Ge1 La1 N3 Sc4 in Cmcm
functional: r²SCAN
density: 4.90 g/cm³
cohesive energy: 5.95 eV/atom
states at Fermi level: 0.329 per eV per atom

Ge1 W3 in I4/mmm
functional: r2SCAN+rVV10
density: 15.81 g/cm³
energy above competing phases: 115 meV/atom
cohesive energy: 7.20 eV/atom
states at Fermi level: 0.28 per eV per atom